Simulation summary

initially bare Si(111), with adatoms and rest atoms (2×2), after adsorbing 7.8 Cl per nm², removal of one surface atom as SiCl(g), 1.53 nm² cell by RPBE//r2SCAN+rVV10 (remark: not checked against measurements; a rebuilt layer, which a real surface needn't reach; an upper bound) => removal energy (at the easiest site found, with any ligands taken from the surface) 3.52 eV
Be atom dissolved interstitially in amorphous Cu50Ta50, relaxed from the largest voids, site-averaged by DFT (r2SCAN) (remark: a learned potential made the glass) => magnetic moment of Be (at rest) 0 μB, distance from Be to its nearest atom (at rest) 2.11 Å
non-crystalline In-Zn oxide of metal composition In:Zn = 1:1, In atom (with a share of the trapped electrons; neighbours O at 2.14, 2.15 and 2.20 Å; nearest metal Zn at 2.71 Å; 1.45 Å from the defect) at an O vacancy (charge 0; the missing O was bonded to 1 In and 3 Zn; nearest metals In at 1.5 Å, Zn at 1.9 Å, Zn at 2.2 Å, Zn at 2.9 Å and Zn at 3.3 Å) by LAK on r2SCAN geometries (remark: such values missed their lab check, which had only other elements; a learned potential made the glass) => quadrupole coupling C_Q of ¹¹⁵In -293 MHz, field-gradient asymmetry η 0.74
Ta2AlC (P63/mmc), Pt migration by the vacancy mechanism, on Al's site, paired with a vacancy of Al by DFT (r2SCAN) (remark: not checked against measurements) => solute-vacancy binding energy (positive if they attract) -0.18 eV